Calculated properties

Crystal	Symmetry	Case	Method	Remark	Result	experiment
rhombohedral ZnAl4As4Se	R3m, rhombohedral	(11-20)-oriented surface, d_slab = 4.0 Å	DFT-PBEsol	-	conduction band minimum below the vacuum level 3.73 eV	-
GaAl2BP4	P3m1	Zn substituting for B, 1 in 4	AK13	-	calculated widest band gap in the vicinity of the Fermi level 1.044 eV; calculated gap between the highest occupied and lowest unoccupied levels 0.000 eV	-
orthorhombic Rb2PdBrCl2I	Amm2, orthorhombic	-	DFT-r2SCAN	-	incompressibility 12 GPa	-
hexagonal vanadium tungsten nitride (VW5N6)	P-6m2, hexagonal	Vac_W⁰ (site 3 of 3), 48-site supercell	SCAN+rVV10	-	DOS within ~0.4 eV of E_F 0.381 states/eV per atom	-
trigonal Hf2Ta2SSe7	P3m1, trigonal	Ta_i⁰, 36-site supercell	HSE06+D3(BJ)	-	DOS within ~0.4 eV of E_F 0.404 states/eV per atom	-
Y2AuZn7	C222	In substituting for Zn (site 2 of 5), 1 in 21	r2SCAN+rVV10	-	substitutional energy -0.06 eV	-
Hf2Zr2TiSe10	Cm	sheet, 2 layers	HSE06+D3	-	conduction band minimum below the vacuum level 5.08 eV	-
low cristobalite (silica)	-	(101)-oriented surface, d_slab = 4.1 Å	DFT-r2SCAN	-	conduction band minimum below the vacuum level 2.26 eV	SiO2 (phase not stated): electron affinity 0.9 eV
tetragonal intermetallic Ta5W4Pd	P4/mmm, tetragonal	-	DFT-PBEsol	without LO-TO splitting	ω_max(Γ) 196 cm⁻¹	-
trigonal magnesium manganese iodide (Mg2MnI6)	P-31m, trigonal	-	HISS	-	net magnetic moment μ 0.56 μB per atom	-
rhombohedral intermetallic La4InGa3	R-3m, rhombohedral	-	HSE12s	-	DOS within ~0.2 eV of E_F 0.378 states/eV per atom	-
Sr4Al3Ga3	Amm2	-	DFT-r2SCAN	-	DOS within ~0.4 eV of E_F 0.552 states/eV per atom; G_VRH 27.81 GPa; Young's modulus E in the Hill approximation 67.11 GPa; isotropic Poisson ratio (VRH) 0.207; longitudinal sound velocity v_l (polycrystalline) 4.539 km s⁻¹; transverse acoustic velocity v_T in polycrystalline form 2.760 km s⁻¹	-
triclinic In2Te5 (diindium pentatelluride)	P1, triclinic	-	r2SCAN+D3(BJ)	-	a 4.345 angstrom; unit-cell parameter b 8.605 angstrom; lattice constant c 13.65 angstrom	-
trigonal palladium nickel antimonide (Pd2NiSb6)	P-31m, trigonal	-	DFT-r2SCAN	-	formation energy -0.22 eV/atom	-
trigonal manganese hafnium antimonide (MnHfSb2)	P-3m1, trigonal	(10-10)-oriented surface, d_slab = 6.9 Å	BLYP	-	net magnetic moment μ 0.89 μB per atom	-
monoclinic titanium niobium germanide (Ti3Nb3Ge4)	C2, monoclinic	Al_Ge (site 1 of 3), on 1 of 12 sublattice sites	DFT-r2SCAN	-	substitutional energy 0.73 eV	-
cubic barium cerium platinum oxide (Ba2CePtO6)	Fm-3m, cubic	V_Ce⁰, pure-element reservoirs, 40-atom supercell	DFT-PBEsol	-	formation energy 11.70 eV	-
cubic intermetallic HfAuAl	F-43m, cubic	Hf_i⁰, 48-site supercell	DFT-HSE06	doubtful: the moment doesn't fit the electron count, so bands are partly filled on this k-mesh	calculated widest band gap in the vicinity of the Fermi level 0.418 eV; calculated gap between the highest occupied and lowest unoccupied levels 0.000 eV; total spin moment m_s of the cell 2.75 μB; largest local magnetic moment (spin contribution) 1.026 μB	-
tetragonal Li4Tl2ICl5	I-42m, tetragonal	-	MACE-MPA-0 (machine-learned potential)	-	incompressibility 16 GPa	-
K3CrH6	Fm-3m	(110) surface, 11.9 Å film	BLYP	-	net magnetic moment μ 0.30 μB per atom	-
Sr4Cd2Bi3Sb	Cm	-	MACE-MPA-0 (machine-learned potential)	-	incompressibility 26 GPa	-
Ga5AlNP5	Pm	neutral Ga vacancy (site 5 of 5), 24-atom cell, from the pure elements	PET-OMat-S (machine-learned potential)	-	formation energy 4.09 eV	-
Rb (rubidium)	-	(001)-oriented slab, ≈11-Å-thick layer	DFT (LDA)	-	vacuum work function 2.29 eV	-
CoNiCu6	P3m1	-	DFT-PBEsol	-	incompressibility 183 GPa	-
tetragonal intermetallic Pt12Ni3Cu	P4/mmm, tetragonal	Ag_Pt (site 3 of 5), 8.33% Ag doping	OFR2	-	DOS within ~0.4 eV of E_F 1.168 states/eV per atom; spin polarization near the Fermi level -26.57 %; largest local magnetic moment (spin contribution) 0.786 μB	-
spinel MgTi2O4	-	Ni_Ti, 12.5% Ni doping	DFT-PBEsol	-	DOS within ~0.4 eV of E_F 0.546 states/eV per atom; spin polarization near the Fermi level -12.10 %; total spin moment m_s of the cell 2.304 μB; largest local magnetic moment (spin contribution) 1.335 μB	-
monoclinic yttrium silver sulfide (YAgS2)	C2/m, monoclinic	V_Ag⁰, 32-site supercell	DFT-HSE06	-	calculated widest band gap in the vicinity of the Fermi level 3.028 eV; calculated gap between the highest occupied and lowest unoccupied levels 0.000 eV	-
tetragonal ytterbium ruthenium germanide (YbRu2Ge2)	I4/mmm, tetragonal	Ag_Ru, on 1 of 10 sublattice sites	DFT-PBEsol	doubtful	DOS within ~0.4 eV of E_F 3.022 states/eV per atom	-
monoclinic cadmium zinc telluride (Cd5ZnTe6)	Pm, monoclinic	Bi_Te (site 5 of 6), on 1 of 12 sublattice sites	DFT-r2SCAN	-	a 7.919 angstrom; unit-cell parameter b 4.589 angstrom; lattice constant c 11.30 angstrom; avg. dopant–NN distance (4 neighbors) 2.794 angstrom; change in average atomic volume 0.483 %	-
trigonal Ga2Al2P3As	P3m1, trigonal	(11-20)-oriented surface, d_slab = 9.7 Å	r2SCAN+D4	-	conduction band minimum below the vacuum level 3.82 eV	-
orthorhombic intermetallic MnFe2Co3	Cmmm, orthorhombic	(010)-oriented surface, d_slab = 6.0 Å	DFT-PBEsol	-	vacuum work function 4.99 eV	-
tetragonal yttrium tantalum germanide (YTaGe)	I4/mmm, tetragonal	Nb_Ta, on 1 of 10 sublattice sites	DFT-PBEsol	-	substitutional energy -0.16 eV	-